Calculated properties

| Crystal | Space group | Case | Method | Remark | Result |
|---|---|---|---|---|---|
| amorphous Si₃N₄ with 4.3 NH₂ and 4.3 NH per 100 Å² of surface | - | reaction [C5H7O2]* + RuO4 → [C5H7O2]O2RuO2* at a full inhibitor layer of acetylacetone (enol) (bound by Hacac + NH2* → C5H7O2* + NH3; 3.4 per nm²), slab cell with a surface area of 1.16 nm² | optB88-vdW//r2SCAN+rVV10 | not checked against measurements; its edge-sharing tetrahedra may be unusually reactive; one patch of a glass that a learned potential made; the slab has a lower form | ETS relative to the separated reactants -0.36 eV; reaction barrier from the adsorbed state 0.20 eV; energy of the adsorbed products relative to the separated reactants -1.60 eV |
| aminated monoclinic HfO2(001), with 3.8 bridging NH2 and 3.8 bridging OH per nm² | - | reaction N-H* + Hf(NMe2)4 → N-Hf(NMe2)3* + HNMe2 (first ligand exchange), lateral cell area of 1.06 nm² | transition-state theory on r2SCAN+rVV10 | this method missed its lab check on barriers | log10 k (s⁻¹) for barrier crossing from the adsorbed state, 100 °C 5.8; log10 k (s⁻¹) for barrier crossing from the adsorbed state, 200 °C 7.3; log10 k (s⁻¹) for barrier crossing from the adsorbed state, 300 °C 8.2; log10 k (s⁻¹) for barrier crossing from the adsorbed state, 400 °C 8.9 |
| cubic elemental silver | Fm-3m, No. 225 | Rh solute–vacancy exchange jump into a neighboring Ag site, jump vector (0, 0.5, 0.5) in fractional coordinates, jump length 2.9 Å | RPBE + a wind-force scattering model | the same calculation in r2SCAN missed its lab check | wind effective valence times resistivity, K, with the current parallel to the atomic jump (negative sign for a wind force along the electron flow) -363 micro-ohm cm |
| a-Al₂O₃ functionalized with OH at 7.2 groups/nm² | - | surface O atom (bonded to 3 Al; accepting an H bond from O; 2.9 Å below the adsorbate-free surface's top heavy atom) beside intact adsorbed Al(NMe2)3, coverage = 0.90/nm2 | HSE06 ΔSCF on r2SCAN+rVV10 geometries | its lab check passed, but had no case like this; one small patch, and a learned potential made the glass; the surface is metastable, as it has a lower form; at best metastable, as a reacted form is lower; a bond of the surface opens | O 1s BE (vs. E_vac of the adsorbate-free surface, one-point calibration to experiment) 536.14 eV; oxygen 1s core-electron binding energy shift (ΔCEBE) from the same level in the substrate 0.15 eV |
| the gas-phase reaction Al(C2H5)Br2 → AlHBr2 + C2H4 | - | - | r2SCAN-D4//PBE0-D3(BJ) | the same calculation in ωB97M-V missed its lab check | reaction enthalpy at 298 K 136.9 kJ/mol |
| Co substituting for Ru at the Σ3 (111)[1-10] symmetric tilt grain boundary in CsCl-type RuAl | - | substituting for Ru 1.2 Å from the boundary plane, one solute atom per 0.62 nm² | r2SCAN meta-GGA | not checked against measurements | solute binding energy relative to a substitutional site in bulk RuAl, negative if bound -0.15 eV |
| Mo | Im-3m | Rh on Mo's site at the top of the slip by 1/2[1-11] on (110) | r2SCAN meta-GGA | - | Bader charge of Rh at the site nearest the fault plane -0.94 e; nearest-neighbour distance of Rh at the site closest to the fault plane 2.66 Å; Bader charge on Rh in the bulk-like region far from the fault -0.95 e; shortest bond length of Rh in the bulk-like region away from the fault 2.764 Å; defect relaxation volume away from the fault, in the bulk-like region -1.6 Å^3 |
| 5-layer WSe₂ with AbA CaC AcA CbC BcB stacking | - | anion positions in capital letters, lowest atomic plane first | DFT-LDA | not checked against measurements | ΔV (electrostatic potential averaged over atomic sites, layer 2 − layer 1, counted from the bottom) 76.6 mV; ΔV (electrostatic potential averaged over atomic sites, layer 3 − layer 2, counted from the bottom) -0.1 mV; ΔV (electrostatic potential averaged over atomic sites, layer 4 − layer 3, counted from the bottom) -62.8 mV; ΔV (electrostatic potential averaged over atomic sites, layer 5 − layer 4, counted from the bottom) -14.3 mV |